Q: What does transition-state theory on rev-vdW-DF2//r2SCAN+rVV10 (no better than guessing on published processes) give for the initial uptake of tricarbonyl(trimethylenemethane)ruthenium after the inhibitor (dimethylamino)trimethylsilane (100 Pa; a full layer wherever it stays) on pristine Ru(0001) vs. AlN(0001) (top Al layer capped with 75% NH2 and 25% NH3) (under 10 Pa of precursor) (remark: this method missed its lab check on sticking probabilities; first steps on ideal surfaces, not a film's selectivity; this approach missed its lab check on selectivity; uptake on AlN may be too low; uptake on Ru(0001) is rough)?
A: The log10 of the uptake rate ratio of Ru(0001) to AlN at 150 °C is 1.5, the log10 of the uptake rate ratio of Ru(0001) to AlN at 250 °C is 0.9 and the log10 of the uptake rate ratio of Ru(0001) to AlN at 350 °C is 0.4.